Computed values

formula & symmetry & case & functional & remark & result \\
\hline
Tl2WO4 & C2221 & - & HSE06 & - & calculated band gap 4.05 eV \\
GaZn$_3$Ir$_4$ & Im$\bar{3}$m & - & r2SCAN & - & mass per unit volume 15.83 g/cm³; formation energy ΔE$_{cp}$ relative to the most competing phases 30 meV atom⁻¹; cohesive energy per atom 4.76 eV per atom; electronic density of states at the Fermi level N(E$_F$) 0.35 per eV per atom \\
GeSiO4 & C2221 & - & PBEsol & - & volume 14.6 Å^3/atom \\
Al$_8$Cu$_6$LaTlO$_{24}$ & Pm$\bar{3}$ & (210) surface plane & r2SCAN & may be polar & surface energy 1.64 J/m2 \\
RhPrTe & F$\bar{4}$3m & (110) surface plane & r²SCAN+rVV10 & - & surface energy 1.07 J/m2 \\
InSc$_3$Cu$_4$Ba$_6$O$_{10}$Se$_4$ & Amm2 & (115) surface plane & r2SCAN & may be polar & surface energy 0.76 J/m2 \\
calcium pyrotantalate & P2$_1$ & (001) surface plane & r2SCAN & - & surface energy 0.57 J/m2 \\
AlCuCs$_2$Cl$_6$ & C2/c & - & HSE06 & - & ΔH$_f$ -1.72 eV per atom \\
Ti$_2$TlRbO$_5$ & C2/m & - & r2SCAN & - & calculated minimum vertical gap between the valence and conduction bands 3.12 eV; calculated band gap including spin-orbit coupling 2.93 eV \\
SrNiRhGa2 & P4/nmm & - & LDA & - & ΔH$_f$ -0.56 eV per atom \\
Hf$_4$RbN$_5$ & R$\bar{3}$m & - & PBEsol & - & magnetic moment per atom 0.00 μB/atom \\
Ag5Nb8O24 & P222 & - & r2SCAN & - & formation energy ΔE$_{cp}$ relative to the most competing phases 31 meV atom⁻¹; electronic density of states at the Fermi level N(E$_F$) 0.23 per eV per atom \\
Hf6MnOs5 & Immm & - & r2SCAN & - & volume 16.8 Å^3/atom \\
YLa$_7$O$_{12}$ & C2/c & (11$\bar{1}$) surface plane & r2SCAN & - & VBM depth below vacuum 4.93 eV \\
VCoB3 & Cmcm & (111) surface, no spin & PBEsol & - & surface energy 2.89 J/m2 \\
WSi$_7$Se$_8$S$_7$F & P1 & - & r²SCAN+rVV10 & the magnetic order is undecided & largest atomic magnetic moment 1.59 μB; saturation magnetic polarisation J$_s$ 0.06 T; energy of the lowest non-ferromagnetic order relative to the ferromagnetic state -1 meV per magnetic atom \\
Sc$_3$Ag$_4$YS$_8$ & P3m1 & (02$\bar{2}$1) surface plane & r2SCAN & - & surface energy 0.42 J/m2 \\
CuY$_2$LuO$_6$ & P$\bar{1}$ & - & r2SCAN & - & ΔH$_f$ -3.06 eV per atom \\
Sn$_2$Sc$_7$N$_6$ & P6$_3$/mmc & - & r²SCAN+rVV10 & - & mass per unit volume 5.13 g/cm³; formation energy ΔE$_{cp}$ relative to the most competing phases 38 meV atom⁻¹; cohesive energy per atom 6.22 eV per atom; electronic density of states at the Fermi level N(E$_F$) 0.25 per eV per atom \\
GaBe$_4$Rh & F$\bar{4}$3m & - & r2SCAN & - & magnetic moment per atom 0.00 μB/atom \\
Al$_2$GaLiO$_2$N$_2$ & Pmc2$_1$ & - & a calculation of effective masses (r²SCAN on HSE06's structure, without spin-orbit coupling) & - & splitting between the spin-up and spin-down conduction band minima 0.00 eV; interband spacing to the next-higher band at the electron band edge 2.07 eV; smallest energy separation to the next band among states near the valence band maximum 0.13 eV; minimum eigenvalue of the hole effective-mass tensor 0.41 m_e; depth of the highest opposite-spin valence state below the valence band maximum 0.00 eV; splitting between the top two valence bands at the VBM 0.20 eV \\
Ga$_2$BeO$_4$ & Pnma & $\mathrm{H_{i}}$ center & the study of a defect in DD-RSH-CAM (with r²SCAN+rVV10's lattice and size correction) & - & interstitial H donor level below the CBM (DD-RSH-CAM) 0.90 eV; DD-RSH-CAM acceptor transition level of the defect relative to the valence band maximum 6.13 eV; DD-RSH-CAM energy separation between the deepest defect level and the nearer of the VBM and CBM 0.90 eV; DD-RSH-CAM defect formation energy of the +1 hydrogen interstitial at the valence band edge (relative to gaseous H$_2$) -3.04 eV \\
GaLa$_2$N$_3$ & C2/c & - & r²SCAN+rVV10 & - & ΔH$_f$ -1.33 eV per atom \\
Zr8C7Sb2 & P-3m1 & (0001) surface & r2SCAN & - & surface energy 0.06 J/m2 \\
Bi$_8$Ni$_6$Sc$_6$Y$_3$CaK$_3$Se$_3$ & P3m1 & - & r²SCAN+rVV10 & - & volume 26.2 Å^3/atom \\
chromium orthoniobate & Pbcn & - & r²SCANh & - & volume 10.5 Å^3/atom \\
wurtzite BeTe & P63mc & (11-20) surface, slab: large & the study of adsorption in HSE06 (starting from r²SCAN's structures) & - & E$_{ads}$ of CO (HSE06) -0.68 eV \\
HfScN & Cmmm & - & r2SCAN & - & mass per unit volume 8.51 g/cm³; formation energy ΔE$_{cp}$ relative to the most competing phases 142 meV atom⁻¹; cohesive energy per atom 6.38 eV per atom; electronic density of states at the Fermi level N(E$_F$) 0.53 per eV per atom \\
MnAs$_2$ & Pa$\bar{3}$ & - & r2SCAN & - & ΔH$_f$ -0.25 eV per atom \\
thallium indium sulfide & C2/c & (001) surface plane & r²SCAN+rVV10 & - & VBM depth below vacuum 6.04 eV \\
Ta6RhTe & Cmcm & - & PBEsol & - & ΔH$_f$ -0.11 eV per atom \\
HoTlTe$_2$ & R$\bar{3}$m & - & HSE06 & 4f levels left out & calculated minimum vertical gap between the valence and conduction bands 1.97 eV; calculated band gap including spin-orbit coupling 0.83 eV \\